Computed values

When Cu3Al2InO6 (space group C2/m) is calculated with PBE+D3 (remark: doubtful: it includes the strain energy of another functional's geometry), the ΔH_mix relative to CuInO2 (R-3m) and CuAlO2 (R-3m) is 43.81 meV atom⁻¹.